BaMnAs2O8 (C2/m), (100) surface, 8.1 Å film by HSE06 hybrid DFT (remark: not the ground state) → ionization energy 7.5 eV
In4GeS3 (100) (Pmmn, no. 59), 5.5 Å film by r2SCAN+SOC → ionization energy 4.9 eV
ordered Sc0.75Al0.25N (001) (Pmmn, no. 59), 12.3 Å film by HSE06 hybrid DFT → ionization energy 3.7 eV
Ba2OHI, (100)-oriented slab, about 12 Å thick (on the ordered crystal's own axes), with Pb for the outermost Ba by DFT (PBEsol) → ionization energy 4.6 eV
MgZn5Se4Te2 (P31m), (10-10) surface, 6.2 Å film by r2SCAN meta-GGA → ionization energy 6.2 eV
Rb2TeCl2Br4 (101) (I4/m, no. 87), 12.2 Å film by SCAN+rVV10 → ionization energy 6.3 eV
Ag2CdP2S6 (C2/c, no. 15), atomically thin sheet, 2 layers by r2SCAN+D4 → ionization energy 6.3 eV
CuBiO3, (001)-oriented slab, about 13 Å thick (on the ordered crystal's own axes) by PBEsol+D3(BJ) → ionization energy 5.3 eV